Calculations on [AgCl(OH)]- in aqueous media (linear, singlet) with B3LYP-D4/C-PCM with no outer waters yield an Ag–Cl bond length of 2.363 angstrom and an Ag–O(hydroxide) bond distance of 2.094 angstrom.